DFT results

triclinic InGa2AlO6 in P-1, No. 2; r²SCAN+rVV10; formation energy from the elements -2.37 eV/atom
tetragonal In2AsP in P-4m2, No. 115, S_{i}; the study of a defect (r²SCAN+rVV10, against HSE06's band edges); E_form (mid-gap Fermi level, growth conditions favoring the defect) 1.96 eV; ΔEf of the interstitial (EF at mid-gap, μ of the pure element) 1.15 eV
Hf4CoAg in P4/mmm; r2SCAN; shear modulus G 63 GPa; Young's modulus 163 GPa
alpha-Bi2O3 in P21/c, Co on Bi's site; the study of a defect (r²SCAN, against HSE06's band edges); E_form (mid-gap Fermi level, growth conditions favoring the defect) 1.58 eV
orthorhombic Rb2AgNbTe4 in Fddd, No. 70; HSE06; calculated minimum direct energy gap 1.92 eV
tetragonal Hf2Pb in I4/mcm, No. 140; r2SCAN; equilibrium crystal shape (ECS) elongation 1; degree of flatness of the equilibrium particle shape 1.32; Wulff area fraction of the main facet family 32 %; weighted surface energy of the Wulff shape 1.208 J/m2; formation energy of a 5 nm nanoparticle 0.186 eV/atom; Wulff crystal sphericity 0.95
orthorhombic Sc3SeS2 in Immm, No. 71; r²SCAN+rVV10; shear modulus G 56 GPa; Young's modulus 143 GPa
cubic Mn(NO3)2 (manganese nitrate) in Pa-3, No. 205; HSE06; calculated minimum direct energy gap 4.36 eV
Gd7LuGa8O24 in Cm; r2SCAN; calculated density 8.25 g/cm3; decomposition energy (negative if stable) 32 meV per atom; atomization energy per atom 6.02 eV/atom
Pd5Sn2 in Ibam, compare: mixture; PBEsol; V_PBEsol 16.41 Å3/atom; formation energy calculated with the PBEsol functional -0.523 eV/atom
kesterite-type Cu2ZnSiTe4; the study of doping limits (r²SCAN, against HSE06's band edges); n-type pinning energy below the CBM 0.82 eV; p-type pinning energy relative to the VBM -0.07 eV
orthorhombic HfGeTe3 (001) in Pnma, No. 62; r2SCAN; E_vac − E_VBM 4.77 eV
trigonal BaCu4S4 in P-3m1, No. 164; r2SCAN; formation energy from the elements -0.60 eV/atom
stannite-type Cu2CdSnTe4 (001), slab: large; r²SCAN+rVV10; ΔE_S* (functional used in this run) 0.67 eV
tetragonal Al2BiAs in P-4m2, No. 115; r²SCAN+rVV10; atomic volume 26.9 Å3/atom
As8Se3S9 in P-1; HSE06+D3; atomic volume 21.4 Å3/atom
monoclinic ZrS3 (zirconium trisulfide) in P21/m, No. 11; r²SCAN+rVV10; atomic volume 20.9 Å3/atom
La8Ge5Bi in I-4, interstitial O; PBEsol; O binding energy (one added atom) 4.36 eV; partial atomic volume of a single added O atom 18.4 Å^3; O-induced change in net cell magnetic moment (one atom added) 0.00 μ_B
rhombohedral CaCr2F12 in R-3, No. 148; HSE06; calculated energy band gap 2.76 eV
Ba11W4O23 in P1; r2SCAN; formation energy from the elements -2.94 eV/atom
monoclinic GaB15As8P8 in C2, No. 5; r²SCANh; calculated energy band gap 1.62 eV
orthorhombic LaCr2B6 in Immm, No. 71; r2SCAN; atomic volume 9.7 Å3/atom
trigonal Mg2Ga2Se5 in P-3m1, No. 164; DD-r²SCANH with spin-orbit coupling; DD-r2SCANH minimum direct gap minus fundamental gap 0.00 eV
Tl2SeO4 in Pnma; r²SCAN+rVV10; net spin moment 0.00 Bohr magnetons per atom
Ca5Sb2Te2 in C2/m; r2SCAN; formation energy from the elements -1.39 eV/atom
trigonal Zn35CrO36 in P3m1, No. 156; r2SCAN; formation energy from the elements -1.63 eV/atom
tetragonal Hf5N4 in I4/m, No. 87; r2SCAN; atomic volume 12.8 Å3/atom
orthorhombic Bi2InNbO7 in Imma, No. 74; an optimally tuned hybrid (PBE-based, with a spin-orbit correction); calculated smallest vertical gap minus fundamental gap at the optimally tuned hybrid level 0.00 eV
Sr6Nb7O21 in R-3; r2SCAN; calculated energy band gap 0.00 eV
monoclinic InGa15Ge8S8 (201) in C2, No. 5; r2SCAN; E_surf 0.71 J/m2
Cu2InAlTe4 in I-4; HSE06; calculated minimum direct energy gap 1.50 eV; calculated electronic band gap Eg with SOC included 1.26 eV
rhombohedral Gd3InO6 in R-3, No. 148; r2SCAN; bulk modulus B 147 GPa